First-principles data

GGA-PBEsol gives hexagonal PtSb (space group P6_3/mmc) (fixed NiSb cell) a B_0 of 358 GPa.
PET-OMAD-S (machine-learned potential) gives zinc-blende BeSe (space group F-43m) (at 8 GPa) a B_0 of 107 GPa. As measured, BeSe (zincblende, F-43m) at ambient pressure has a bulk modulus of 92 GPa.
GGA-PBEsol gives rhombohedral CsSbF6 (space group R-3) a B_0 of 11 GPa.
GGA-PBE predicts that rock-salt CsF (space group Fm-3m) has a B_0 of 21 GPa. Experiment gives it a bulk modulus of 23.5 GPa (NaCl structure, 298 K, adiabatic).
PET-OMAD-S (machine-learned potential) gives cubic Al4PN3 (space group P-43m) a B_0 of 158 GPa.
GGA-PBEsol gives cubic In4PN3 (space group P-43m) a B_0 of 110 GPa.
GGA-PBEsol predicts that rhombohedral InGaN2 (space group R-3m) (-1% (0001) biaxial strain) has a B_0 of 214 GPa.
GGA-PBEsol gives GeSi3 (space group P3m1) (-1% uniaxial strain along [0001]) a B_0 of 90 GPa.
r²SCAN predicts that TiCu2Al (space group P4mm) has a B_0 of 139 GPa.
GGA-PBEsol predicts that hexagonal La2O2S has a B_0 of 108 GPa.
PET-OMAD-S (machine-learned potential) predicts that AuGaO2 (space group P63/mmc) has a B_0 of 167 GPa.
GGA-PBEsol gives cubic TaWMoIr (space group F-43m) a B_0 of 295 GPa.
GGA-PBEsol gives tetragonal SrPd2P2 (space group I4/mmm) a B_0 of 119 GPa.
PET-MAD-S 1.6 (machine-learned potential) gives rhombohedral MoTiN2 (space group R3m) a B_0 of 216 GPa.
GGA-PBEsol gives B19 AuCd a B_0 of 118 GPa.
GGA-PBEsol gives chalcopyrite CuAlS2 (space group I-42d) a B_0 of 91 GPa. Measurements on it find a bulk modulus of 94 GPa (chalcopyrite).
PET-OMAD-S (machine-learned potential) gives cubic Laves phase CaIr2 a B_0 of 170 GPa.
GGA-PBEsol predicts that rhombohedral ZrSc2B6 (space group R-3m) has a B_0 of 217 GPa.
GGA-PBEsol gives Cd3Pb (space group Pm-3m) a B_0 of 53 GPa.
PET-OMAD-S (machine-learned potential) gives palladinite (PdO) a B_0 of 167 GPa.
GGA-PBEsol gives Ti4C3N (space group Pm-3m) a B_0 of 276 GPa.
PET-OMAD-S (machine-learned potential) gives tetragonal PdS (space group P4_2/mmc) a B_0 of 105 GPa.
GGA-PBEsol gives HfTiN2 (space group P-6m2) a B_0 of 279 GPa.
GGA-PBEsol predicts that rhombohedral CaTl (space group R-3m) has a B_0 of 37 GPa.